Computed values

Formula; Space group; System; lab value; Functional; Result
layered perovskite Li2La2Ti3O10; -; (110) biaxial strain, ε_∥ = +1.5%, ε_⊥ = 0; unstrained Li2La2Ti3O10 (I4/mmm): band gap 3.64 eV (powder); PBEsol; calculated smallest direct gap 2.162 eV
cesium oxide; No. 58; -; Cs2O (R-3m): band gap 2.0 eV; HSE06; calculated band gap 2.0 eV